PBEsol run on CoCuAl3 (R3m), (11-20) surface, 5.5 Å film finished: work function Φ = 4.24 eV
PET-MAD-S 1.6 (machine-learned potential) run on rhombohedral PtTe (R-3m), point defect Cl_Te, site fraction 1/14 (remark: doubtful: it includes the strain energy of another functional's geometry) finished: substitution energy = 0.31 eV
r2SCAN run on rhombohedral GeNiSr2 (11-20) surface (R3m), thickness t = 10.5 Å finished: mean nearest-neighbour distance = 2.704 Å, slab thickness d between the centres of the outermost atoms = 8.530 Å, min. internuclear distance = 2.305 Å
SevenNet-0 (machine-learned potential) run on trigonal Fe5Ge (P-3m1) finished: elastic constant C44 = 41.65 GPa, Poisson's ratio (Voigt–Reuss–Hill average) = 0.358, isotropic aggregate VP = 4.741 km s⁻¹, S-wave velocity of the polycrystalline material = 2.231 km s⁻¹, Debye temperature ΘD from the average sound velocity = 328.1 K
PBEsol run on VAu (P4/nmm), neutral C interstitial, 32-atom cell finished: electronic DOS in a window of about ±0.4 eV centered on the Fermi energy = 1.045 states/eV per atom, spin polarization around the Fermi energy = 1.50 %, net magnetic moment of the simulation cell (spin only) = 2.678 Bohr magnetons, largest on-site spin moment = 0.255 Bohr magnetons
MS-PBEl run on orthorhombic OTeZr (Cmc2_1) finished: electronic DOS in a window of about ±0.4 eV centered on the Fermi energy = 0.232 states/eV per atom
PBEsol run on NiSiW, (001)-oriented film, ~10 Å thick, indexed on the ordered crystal's axes, outermost W replaced by Co finished: mean nearest-neighbour distance = 2.317 Å, out-of-plane distance between the outermost atoms = 8.777 Å, separation between a replacement atom and the closest atom in the rest of the thin film = 2.237 Å
rVV10 run on monoclinic BiGaSb2Te6 (Cm), atomically thin sheet, 2-layer slab finished: ionisation energy = 5.01 eV